transition-state theory on r²SCAN+rVV10 run on amorphous Al₂O₃ with 7.2 OH/nm², MoO2Br2 adsorbed on a full inhibitor layer of bis(dimethylamino)dimethylsilane (bound by SiMe2(NMe2)2 + H* → SiC4H12N* + C2H7N; 1.8 per nm²), in-plane cell area 1.11 nm² (remark: not checked against measurements; one patch of a glass that a learned potential made; the slab has a lower form; with estimated vibrations) finished: Arrhenius desorption activation energy of the intact molecule at 400 °C = 1.25 eV, log10 of the pre-exponential for desorption of the adsorbed molecule without reaction, in s⁻¹, at 400 °C = 17.6, log10 k_des (k_des in s⁻¹) for desorption of the intact molecule at 250 °C = 5.5, log10 k_des (k_des in s⁻¹) for desorption of the intact molecule at 400 °C = 8.2, log10 k_des (k_des in s⁻¹) for desorption of the intact molecule at 550 °C = 9.9
optB88-vdW on rev-vdW-DF2 geometries run on bare Ta(110) substrate, ordered monolayer of the phosphonic acid C4H11O3P (R-PO(OH)2 → RPO3H* + ½ H2, R = butyl) (remark: this kind of calculation missed its lab check; at one density or more, a proton has passed between the heads, so the equation gives their average form) finished: energetically most favorable coverage on a per-molecule basis (out of 3.72, 4.35 and 5.21) = 4.35 molecules/nm²
r²SCAN+rVV10 run on HfCl4 adsorbed on TiN(111), with a full layer of F in the places of the next N, coverage 1.08 per nm², intact (remark: an idealized termination; at best metastable, as a reacted form is lower in r2SCAN+rVV10) finished: E_def(surface) = 0.01 eV, adsorbate strain energy (distortion/interaction analysis) = 0.01 eV, interaction energy between the deformed adsorbate and the deformed surface = -0.46 eV, ΔEc,nl on adsorption (nonlocal dispersion term) = -0.35 eV, adsorption ΔZPE = 0.01 eV, highest harmonic wavenumber of the adsorbate = 399 cm^-1
B2GP-PLYP-D3(BJ)//ωB97X-D3(BJ) run on gas-phase dissociative electron attachment e⁻ + GeCl(NMe2)2 → Ge(NMe2)2 + Cl⁻ (remark: not checked against measurements) finished: minimum energy thermochemically required for the reaction at 0 K = -1.31 eV
r²SCAN ΔSCF run on h-BN (P63/mmc), Si on B's site, at the measured lattice, charge +1, atom: B with 3 N at 1.43 to 1.53 Å, 2.7 Å from the defect (remark: such values missed their lab check, which had only other elements) finished: B 1s binding energy shift with respect to the pristine bulk = 1.59 eV, initial-state component of the boron 1s XPS chemical shift, referenced to the defect-free host = 1.72 eV, core-hole screening component of the boron 1s XPS chemical shift vs. the defect-free crystal = -0.13 eV
DD-PBE0 run on N_O in a-InGaZnO₄, parent site O, CN = 3: Ga (1.81 Å), Zn (2.00 Å), In (2.10 Å) (remark: a learned potential made the glass; not checked against measurements, and a related check on crystals missed; a single hole may be bound too weakly; one site in one model) finished: effective electron–electron correlation energy U = -0.07 eV
r2SCAN meta-GGA run on 4H-silicon carbide (P6₃mc), O-vacancy pair (O_{C}–V_{Si}), ground-state structure at each charge state q (remark: not checked against measurements) finished: lowest principal elastic dipole moment at charge +1 and EF = Ev (positive sign: defect expands the lattice) = -5.0 eV, elastic dipole tensor, middle principal component, q = +1, EF at VBM, positive if the defect expands the lattice = -1.7 eV, largest elastic dipole eigenvalue at charge +1, Fermi energy at the valence-band maximum (positive if the lattice expands) = 8.5 eV
BEEF-vdW on rescaled rev-vdW-DF2 geometries run on substitutional S at the Mo site 5.0 Å below the Si-terminated (112) surface of tetragonal MoSi₂, off-site relaxation of S (remark: the same calculation in rev-vdW-DF2 missed its lab check on pure metals) finished: E_f(S_Mo) referenced to H₂S(g) − H₂(g) and solid Mo = 4.95 eV
ωB97X-D3(BJ) run on gaseous TiOBr2⁻, doublet, anion of: dibromooxotitanium finished: Ti–O separation = 1.630 angstrom, r(Ti-Br) (center to ligand) = 2.500 angstrom, θ_Br-Ti-Br = 122 °, ∠Br–Ti–O = 119 °
r2SCAN meta-GGA run on substitutional Cl at the O site in a-InGaZnO with In:Ga:Zn = 1:1:4, charge +1, as a chloride ion, with Cl bonded to Zn at 2.32 Å, Ga at 2.34 Å, Zn at 2.62 Å (remark: a learned potential made the glass) finished: wavenumber of the highest harmonic normal mode of the defect in a frozen host = 246 cm^-1, Bader effective charge of that Cl = -0.63 e
DFT (PBEsol) run on α-cristobalite SiO₂(101) with a single-silanol density of 4.9 nm⁻², band of the Si-O stretch of OH bonded to Si (mixed with the motion of the slab's own bonds; the higher in wavenumber of 2 such; one mode per cell) at the reacting site after the step O-H* + HfCp(NMe2)3 → O-Hf(C5H5)(NMe2)2* + HNMe2, 1.6 nm² per periodic cell (remark: such values missed their lab check in r2SCAN+rVV10; the product may have lower forms) finished: harmonic vibrational wavenumber ν̃ = 981 cm^-1
r2SCAN meta-GGA run on interstitial H in amorphous In-Zn oxide (In:Zn = 5:1), Fermi level at the conduction band minimum, against ½H2 (remark: a learned potential made the glass; not checked against measurements; some of its traps are shallow in r2SCAN, and may ionise in a larger cell) finished: site-to-site variation (standard deviation) of ΔHf for the defect with charge -1 = 0.45 eV